First-principles data

| compound | space group | case | theory | remark | result |
|---|---|---|---|---|---|
| Pb2ZrTiO6 | No. 160 | substitutional Nb impurity at the Zr site (Nb_Zr) | r²SCAN with HSE06 band edges | less sure for a partly filled d or f shell; the carriers may be the host's own; a charge may not be stable; the host's gap is unsure; this method missed its lab check | transition level above valence band (0/-1) 3.36 eV; transition level below conduction band (0/-1) 0.52 eV |
| amorphous Al2O3 with 7.2×10¹⁴ OH/cm² | - | MoOCl4 adsorbed, 1.11 nm² periodic slab, gas held at 10 Pa | transition-state theory on optB88-vdW//r²SCAN+rVV10 | not checked against measurements; includes a surface proton's move; one patch of a glass that a learned potential made; the slab has a lower form | log10 of the equilibrium fractional coverage by the intact molecule, ignoring reactions (250 °C) -0.4 |
| dipolar dissociation (DD) channel e⁻ + SnClBr2 → Br⁻ + [SnClBr]⁺ + e⁻ (gas phase) | - | - | B2GP-PLYP-D3(BJ)//ωB97X-D3(BJ) | not checked against measurements | thermochemical threshold energy at 0 K 7.81 eV |
| quartz (SiO2) | No. 154 | Si self-interstitial (Si_i), spin-polarized, total moment 0 μB at charge state +4 and 1 μB at charge state +3, not the lowest-energy structure but a metastable one at charge state +4 | HSE06 hybrid DFT | one charge is never the lowest (negative U); an unsure charge correction; such values missed their lab check | relaxation energy (charge +4, from the geometry of charge +3) 3.04 eV; relaxation energy (charge +3, from the geometry of charge +4) 2.60 eV |
| reaction 1/2 [IrCl3]2(g) + 3 HCOOH(g) → Ir(s) + 3 CO2(g) + 3/2 H2(g) + 3 HCl(g) | - | - | r²SCAN+rVV10//rev-vdW-DF2 | this method missed its lab check, putting depositions too far uphill | electronic reaction energy -1.80 eV; reaction free energy with each gas at 1 bar (200 °C) -4.63 eV; reaction free energy with each gas at 1 bar (300 °C) -5.10 eV; reaction free energy with each gas at 1 bar (400 °C) -5.58 eV |
| amorphous indium zinc oxide with an atomic In:Zn ratio of 1:3 | - | H atom (neighbours Zn at 1.59 Å (which has 3 O), Zn at 1.72 Å (4 O); nearest O at 2.71 and 2.73 Å; H at 2.17 Å) at an O vacancy holding two H (charge 0; as two H on metals; the missing O was bonded to 2 In and 2 Zn; nearest metals Zn at 1.9 Å, Zn at 2.3 Å, In at 2.4 Å, In at 2.6 Å and Zn at 2.7 Å) | HSE06 on r²SCAN geometries | such values missed their lab check, which had only other elements; a learned potential made the glass; includes a lasting rearrangement of the glass; the sign means little, as η is near 1 | quadrupole coupling C_Q of ²H 0.052 MHz; field-gradient asymmetry η 0.96 |
| InGaZnO4 | P2/m | vacancy of In, with its cations ordered, in its lowest form at each charge | HSE06 hybrid DFT | a doubtful state; not checked against measurements | transition level above valence band (0/-2) 1.42 eV; pressure coefficient of the transition level's height above the valence band (0/-2) -19 meV/GPa; pressure coefficient of the transition level's depth below the conduction band (0/-2) 42 meV/GPa |
| gas-phase dissociative electron attachment e⁻ + AlCl3(NCMe) → AlCl2(NCMe)⁻ (as loosely held pieces) + Cl | - | NCMe: acetonitrile | CCSD(T)//ωB97X-D3(BJ) | not checked against measurements | thermochemical threshold energy at 0 K 3.35 eV |
| two H trapped at one O vacancy in amorphous In–Ga–Zn–O with an In:Ga:Zn cation ratio of 1:2:1 | - | site-averaged, EF at the CBM, relative to ½O2 and ½H2 | r2SCAN meta-GGA | a learned potential made the glass; not checked against measurements | formation energy (charge +2) 2.45 eV; formation energy (charge 0) 3.85 eV |
| the reaction MoO(acac)2* → MoO(acac)* + acac* on Mo(321) | - | acac: acetylacetonate | RPBE//rev-vdW-DF2 | - | activation barrier from the adsorbed reactant 0.69 eV |
| gas-phase reaction Os(PF3)5 → Os(PF3)4 + PF3 | - | - | a collision-limit estimate on PBE0-D3(BJ) | not checked against measurements | log10 of an upper bound on the high-pressure rate constant in s⁻¹ (200 °C) -5.0; log10 of an upper bound on the high-pressure rate constant in s⁻¹ (300 °C) -0.7; log10 of an upper bound on the high-pressure rate constant in s⁻¹ (400 °C) 2.3 |
| unsupported (110) nanosheet of 9 cation layers taken from cubic rock-salt AlN (Fm-3m) | - | no adsorbates | r²SCAN+rVV10 | not checked against measurements | mean bond length of N bound to 4 cations (at the surface) 1.97 Å; mean Bader charge of N bound to 4 cations (at the surface) -2.27 e |
| clean TiN(100) | - | reaction [C4H10O3P]* + Mo(cht)(CO)3 → [C4H10O3P]Mo(cht)(CO)2* + CO (Mo(cht)(CO)3 = tricarbonyl(cycloheptatriene)molybdenum) at a full inhibitor layer of butylphosphonic acid (bound by BuPO3H2 → PC4H10O3* + ½ H2; 5.6 per nm²), 1.78 nm² periodic slab, gas held at 10 Pa | transition-state theory on optB88-vdW//r²SCAN+rVV10 | not checked against measurements; a structure isn't fully relaxed; from a constrained structure, not a true saddle; with estimated vibrations | log10 of the rate constant of the reaction from the adsorbed state in s⁻¹ (250 °C) -80.8 |
| amorphous indium gallium zinc oxide with an atomic ratio of In:Ga:Zn = 3:1:2 | - | In atom (bonded to 6 O; 2.61 Å from the defect) at an O vacancy holding one H (charge +1; as H on metal; the missing O was bonded to 3 In and 1 Zn; nearest metals Zn at 1.7 Å, In at 2.2 Å, In at 2.5 Å, In at 2.6 Å and In at 3.4 Å) | r2SCAN meta-GGA | not checked against measurements; a learned potential made the glass; includes a lasting rearrangement of the glass; without the cell's charged background, about 0.2 eV higher per unit of positive charge; with the core hole its sign may differ | initial-state In 1s binding-energy shift (relative to its element's mean in the defect-free film) 0.01 eV; initial-state In 1s binding-energy shift (relative to the same atom without the defect) -0.01 eV |
| RuO(acac)(ads) → RuO(ads) + acac(ads) on Ru(10-11) | - | acac: acetylacetonate | RPBE//rev-vdW-DF2 | DFT didn't follow the whole path | activation barrier from the adsorbed reactant 0.52 eV |
| the gas-phase dissociative ionization e⁻ + BCl2(StBu) → BCl(StBu) + Cl⁺ + 2 e⁻ | - | - | ωB97M-V//ωB97X-D3(BJ) | not checked against measurements | thermochemical threshold energy at 0 K 18.00 eV |